According to BEEF-vdW, a neutral Au vacancy (4-fold site) in Sr2MgAu3Al4 (P-4m2) (30-atom cell, from the pure elements) (remark: doubtful: it includes the strain energy of another functional's geometry) has a formation energy of 2.56 eV.